Relaxed structures from a DFT study of Ru(chd)(CO) adsorbed on Al/Ru-terminated RuAl(110)

They can include metastable forms and reference structures, such as a clean host or a free molecule. Learned potentials proposed many of the starting structures, and made any amorphous part.

A slab (Al32C7H8ORu33), relaxed in rev-vdW-DF2 with the first 32 atoms held:
81
Lattice="10.3674 0 0 -3.4558 9.7744 0 0 0 25" pbc="T T F"
Ru 0.864 1.222 6
Al 3.456 1.222 6
Ru 6.048 1.222 6
Al 8.639 1.222 6
Al 0 3.665 6
Ru 2.592 3.665 6
Al 5.184 3.665 6
Ru 7.776 3.665 6
Ru -0.864 6.109 6
Al 1.728 6.109 6
Ru 4.32 6.109 6
Al 6.912 6.109 6
Al -1.728 8.553 6
Ru 0.864 8.553 6
Al 3.456 8.553 6
Ru 6.048 8.553 6
Al 0 0 8.116
Ru 2.592 0 8.116
Al 5.184 0 8.116
Ru 7.776 0 8.116
Ru -0.864 2.444 8.116
Al 1.728 2.444 8.116
Ru 4.32 2.444 8.116
Al 6.912 2.444 8.116
Al -1.728 4.887 8.116
Ru 0.864 4.887 8.116
Al 3.456 4.887 8.116
Ru 6.048 4.887 8.116
Ru -2.592 7.331 8.116
Al 0 7.331 8.116
Ru 2.592 7.331 8.116
Al 5.184 7.331 8.116
Ru 0.866 1.214 10.201
Ru 6.05 1.227 10.2
Al 8.641 1.224 10.204
Al 0.007 3.671 10.235
Ru 2.609 3.653 10.246
Al 5.176 3.656 10.243
Ru 7.771 3.667 10.206
Ru -0.858 6.105 10.213
Al 1.726 6.1 10.221
Ru 4.327 6.112 10.205
Al 6.919 6.113 10.197
Al -1.727 8.547 10.218
Ru 0.861 8.553 10.196
Al 3.456 8.554 10.21
Ru 6.047 8.552 10.204
Al 3.465 1.232 10.254
Al 5.207 0.007 12.268
Ru 7.797 0.007 12.296
Al 1.641 2.374 12.304
Al 6.859 2.448 12.309
Ru 9.433 2.422 12.299
Al -1.688 4.884 12.321
Al 3.532 4.949 12.32
Ru 6.114 4.917 12.289
Al -0.021 7.328 12.32
Al 5.163 7.344 12.334
Ru 7.742 7.32 12.298
Ru 2.571 7.366 12.289
Ru -0.846 9.728 12.316
Al -3.441 9.762 12.329
Ru 4.255 2.446 12.466
Ru 0.878 4.927 12.451
H 4.907 1.879 14.184
Ru 2.422 3.698 14.282
H 2.969 0.192 14.444
C 0.905 4.93 14.546
C 3.917 2.131 14.733
C 3.229 0.893 15.286
O 0.199 5.468 15.333
H 1.063 0.876 15.541
C 4.08 3.286 15.588
H 4.976 3.908 15.563
H 3.931 0.317 15.917
C 1.953 1.272 16.056
C 1.811 2.767 16.203
C 2.943 3.613 16.386
H 0.859 3.114 16.614
H 2.901 4.539 16.961
H 1.955 0.81 17.061

A slab (Al32C7H8ORu33), relaxed in rev-vdW-DF2 with the first 32 atoms held:
81
Lattice="10.3674 0 0 -3.4558 9.7744 0 0 0 25" pbc="T T F"
Ru 0.864 1.222 6
Al 3.456 1.222 6
Ru 6.048 1.222 6
Al 8.639 1.222 6
Al 0 3.665 6
Ru 2.592 3.665 6
Al 5.184 3.665 6
Ru 7.776 3.665 6
Ru -0.864 6.109 6
Al 1.728 6.109 6
Ru 4.32 6.109 6
Al 6.912 6.109 6
Al -1.728 8.553 6
Ru 0.864 8.553 6
Al 3.456 8.553 6
Ru 6.048 8.553 6
Al 0 0 8.116
Ru 2.592 0 8.116
Al 5.184 0 8.116
Ru 7.776 0 8.116
Ru -0.864 2.444 8.116
Al 1.728 2.444 8.116
Ru 4.32 2.444 8.116
Al 6.912 2.444 8.116
Al -1.728 4.887 8.116
Ru 0.864 4.887 8.116
Al 3.456 4.887 8.116
Ru 6.048 4.887 8.116
Ru -2.592 7.331 8.116
Al 0 7.331 8.116
Ru 2.592 7.331 8.116
Al 5.184 7.331 8.116
Ru 0.851 1.227 10.215
Ru 6.04 1.245 10.188
Al 8.629 1.198 10.209
Al 0.022 3.683 10.216
Ru 2.602 3.661 10.201
Al 5.194 3.687 10.21
Ru 7.793 3.653 10.207
Ru -0.88 6.098 10.197
Ru 4.299 6.129 10.202
Al 6.894 6.086 10.19
Ru 0.859 8.545 10.237
Ru 6.058 8.538 10.209
Al -1.718 8.578 10.241
Al 3.459 8.571 10.226
Al 3.434 1.194 10.259
Al 1.713 6.095 10.261
Ru 7.823 0.017 12.334
Al 5.272 0.085 12.268
Ru -0.865 2.444 12.269
Al 1.74 2.444 12.295
Ru 4.329 2.503 12.29
Al 6.919 2.453 12.332
Al -1.71 4.878 12.337
Al 3.489 4.906 12.293
Ru 6.073 4.902 12.313
Al -0.167 7.288 12.266
Al 5.087 7.331 12.344
Ru 7.661 7.296 12.267
Al -3.427 9.773 12.31
Ru 0.884 4.85 12.422
Ru 2.516 7.313 12.425
Ru -0.813 9.763 12.509
C 1.504 6.658 14.067
Ru 0.96 8.532 14.239
H 1.872 0.452 14.317
O 1.256 5.545 14.55
C 2.826 0.18 14.877
H 3.626 2.188 14.862
H -1.586 8.037 15.486
C 3.481 1.359 15.582
H 5.667 1.373 15.621
C -0.729 8.706 15.59
C 4.833 0.944 16.2
C 0.423 8.339 16.347
C 1.539 9.217 16.252
H 2.796 1.738 16.363
H 2.501 8.851 16.623
H 0.495 7.353 16.809
H 4.93 1.353 17.223

A slab (Al32C7H8ORu33), relaxed in rev-vdW-DF2 with the first 32 atoms held:
81
Lattice="10.3674 0 0 -3.4558 9.7744 0 0 0 25" pbc="T T F"
Ru 0.864 1.222 6
Al 3.456 1.222 6
Ru 6.048 1.222 6
Al 8.639 1.222 6
Al 0 3.665 6
Ru 2.592 3.665 6
Al 5.184 3.665 6
Ru 7.776 3.665 6
Ru -0.864 6.109 6
Al 1.728 6.109 6
Ru 4.32 6.109 6
Al 6.912 6.109 6
Al -1.728 8.553 6
Ru 0.864 8.553 6
Al 3.456 8.553 6
Ru 6.048 8.553 6
Al 0 0 8.116
Ru 2.592 0 8.116
Al 5.184 0 8.116
Ru 7.776 0 8.116
Ru -0.864 2.444 8.116
Al 1.728 2.444 8.116
Ru 4.32 2.444 8.116
Al 6.912 2.444 8.116
Al -1.728 4.887 8.116
Ru 0.864 4.887 8.116
Al 3.456 4.887 8.116
Ru 6.048 4.887 8.116
Ru -2.592 7.331 8.116
Al 0 7.331 8.116
Ru 2.592 7.331 8.116
Al 5.184 7.331 8.116
Ru 0.872 1.209 10.198
Al 3.468 1.228 10.22
Ru 6.054 1.226 10.21
Al 8.643 1.233 10.224
Al -0.018 3.641 10.168
Ru 2.579 3.678 10.23
Al 5.173 3.657 10.207
Ru 7.765 3.675 10.207
Ru -0.849 6.106 10.222
Al 1.726 6.104 10.234
Ru 4.322 6.113 10.233
Al 6.922 6.126 10.21
Al -1.731 8.542 10.204
Ru 0.865 8.539 10.245
Al 3.459 8.564 10.2
Ru 6.046 8.564 10.204
Al 5.168 0.023 12.339
Al 10.348 0.032 12.343
Al 1.772 2.403 12.294
Ru 4.372 2.44 12.33
Al 6.963 2.425 12.35
Ru -0.822 2.488 12.304
Ru 0.808 4.814 12.331
Al 3.493 4.878 12.346
Ru 6.078 4.865 12.276
Al 8.614 4.917 12.337
Al 5.214 7.329 12.317
Ru -2.591 7.363 12.316
Ru -0.883 9.746 12.29
Ru 4.332 9.772 12.297
Al -0.008 7.29 12.371
Ru 2.598 7.392 12.409
Ru 2.11 5.686 14.325
H 3.912 2.876 14.434
C 2.58 7.653 14.426
H 1.79 2.081 14.978
H 4.742 5.135 15.269
O 2.741 8.485 15.262
C 3.57 3.262 15.442
H 0.128 3.85 15.464
C 3.727 4.766 15.469
C 1.19 4.066 15.605
C 2.112 2.861 15.689
H 4.26 2.79 16.166
C 2.916 5.559 16.348
C 1.535 5.214 16.377
H 2.011 2.41 16.694
H 3.28 6.473 16.818
H 0.803 5.866 16.859

A slab (Al32C7H8ORu33), relaxed in rev-vdW-DF2 with the first 32 atoms held:
81
Lattice="10.3674 0 0 -3.4558 9.7744 0 0 0 25" pbc="T T F"
Ru 0.864 1.222 6
Al 3.456 1.222 6
Ru 6.048 1.222 6
Al 8.639 1.222 6
Al 0 3.665 6
Ru 2.592 3.665 6
Al 5.184 3.665 6
Ru 7.776 3.665 6
Ru -0.864 6.109 6
Al 1.728 6.109 6
Ru 4.32 6.109 6
Al 6.912 6.109 6
Al -1.728 8.553 6
Ru 0.864 8.553 6
Al 3.456 8.553 6
Ru 6.048 8.553 6
Al 0 0 8.116
Ru 2.592 0 8.116
Al 5.184 0 8.116
Ru 7.776 0 8.116
Ru -0.864 2.444 8.116
Al 1.728 2.444 8.116
Ru 4.32 2.444 8.116
Al 6.912 2.444 8.116
Al -1.728 4.887 8.116
Ru 0.864 4.887 8.116
Al 3.456 4.887 8.116
Ru 6.048 4.887 8.116
Ru -2.592 7.331 8.116
Al 0 7.331 8.116
Ru 2.592 7.331 8.116
Al 5.184 7.331 8.116
Ru 0.872 1.214 10.21
Al 3.463 1.227 10.2
Ru 6.057 1.216 10.213
Al 8.646 1.239 10.2
Al -0.007 3.661 10.218
Ru 2.58 3.663 10.197
Al 5.178 3.654 10.22
Ru 7.759 3.675 10.207
Ru -0.862 6.11 10.209
Al 1.739 6.126 10.239
Ru 4.326 6.105 10.232
Al -1.735 8.533 10.224
Al 3.437 8.539 10.236
Ru 0.854 8.558 10.203
Ru 6.058 8.569 10.187
Al 6.92 6.117 10.264
Al 5.177 7.487 12.223
Ru 2.593 0.011 12.28
Ru 7.765 0.091 12.289
Al 1.719 2.445 12.328
Ru 4.34 2.357 12.303
Ru 9.503 2.416 12.307
Al 6.9 2.513 12.344
Al 3.451 4.742 12.306
Al -1.706 4.85 12.301
Ru 0.846 4.895 12.307
Al 0.003 7.342 12.311
Al 1.741 9.705 12.329
Al -3.443 9.761 12.337
Ru 6.056 4.939 12.421
Ru -2.564 7.312 12.423
Ru 2.628 7.27 12.43
C 6.225 6.252 13.988
Ru 4.253 6.182 14.184
O 7.205 6.778 14.539
H 1.058 5.157 14.598
H 1.707 7.587 14.986
H 2.475 3.424 15.214
C 2.349 6.751 15.286
C 1.642 5.426 15.516
C 4.06 4.729 15.844
H 4.809 3.934 15.902
C 2.615 4.287 15.885
C 3.51 7.08 16.042
H 3.782 8.116 16.249
H 0.88 5.559 16.306
C 4.421 6.016 16.338
H 5.391 6.227 16.79
H 2.395 3.919 16.905

A slab (Al32C7H8ORu33), relaxed in rev-vdW-DF2 with the first 32 atoms held:
81
Lattice="10.3674 0 0 -3.4558 9.7744 0 0 0 25" pbc="T T F"
Ru 0.864 1.222 6
Al 3.456 1.222 6
Ru 6.048 1.222 6
Al 8.639 1.222 6
Al 0 3.665 6
Ru 2.592 3.665 6
Al 5.184 3.665 6
Ru 7.776 3.665 6
Ru -0.864 6.109 6
Al 1.728 6.109 6
Ru 4.32 6.109 6
Al 6.912 6.109 6
Al -1.728 8.553 6
Ru 0.864 8.553 6
Al 3.456 8.553 6
Ru 6.048 8.553 6
Al 0 0 8.116
Ru 2.592 0 8.116
Al 5.184 0 8.116
Ru 7.776 0 8.116
Ru -0.864 2.444 8.116
Al 1.728 2.444 8.116
Ru 4.32 2.444 8.116
Al 6.912 2.444 8.116
Al -1.728 4.887 8.116
Ru 0.864 4.887 8.116
Al 3.456 4.887 8.116
Ru 6.048 4.887 8.116
Ru -2.592 7.331 8.116
Al 0 7.331 8.116
Ru 2.592 7.331 8.116
Al 5.184 7.331 8.116
Ru 0.888 1.222 10.189
Al 3.472 1.24 10.209
Ru 6.073 1.21 10.202
Al 8.655 1.231 10.226
Al -0.02 3.647 10.21
Al 5.166 3.64 10.19
Ru 2.572 3.678 10.207
Ru 7.757 3.67 10.208
Ru -0.855 6.099 10.215
Al 1.736 6.137 10.215
Ru 4.314 6.091 10.197
Al 6.931 6.128 10.241
Ru 6.041 8.546 10.237
Ru 0.856 8.561 10.201
Al -1.748 8.523 10.258
Al 3.447 8.534 10.261
Ru 2.643 0.031 12.288
Al 5.189 0.038 12.292
Al 0.048 0.11 12.272
Al 6.942 2.352 12.345
Ru -0.866 2.493 12.335
Al 1.731 2.455 12.332
Ru 4.323 2.473 12.314
Ru 6.052 4.767 12.266
Ru 0.863 4.888 12.268
Al 3.44 4.901 12.336
Al 8.627 4.913 12.309
Al 5.197 7.158 12.265
Al -0.006 7.344 12.296
Ru 2.548 7.337 12.421
Ru 4.326 9.698 12.425
Ru 7.748 7.375 12.508
C 4.04 8.519 14.062
Ru 5.988 8.624 14.239
H -1.928 6.794 14.309
O 3.071 7.918 14.546
C -2.511 7.593 14.876
H -0.885 9.017 14.904
H 6.367 6.038 15.447
C 6.707 7.068 15.571
C -1.628 8.594 15.607
H 1.099 0.881 15.657
C -2.48 9.721 16.228
C 5.968 8.017 16.338
C 6.42 9.365 16.27
H -1.055 8.063 16.39
H 9.204 0.365 16.65
H 5.012 7.744 16.787
H 1.323 0.17 17.255
